DFT results

According to HISS, the oxygen vacancy with an added hydrogen atom near the interface of amorphous HfO₂ deposited on monolayer WS₂ (in the amorphous HfO₂, 1.1 Å away from interface 1) (remark: one site in one model; shallow levels aren't counted; the passivant doesn't stay bonded at the defect; includes a wider rearrangement of the stack) has an equilibrium charge state at E_F = E_VBM of monolayer WS₂ of 3 e and a stable charge state with the Fermi level at the conduction band minimum of monolayer WS₂ of 1 e.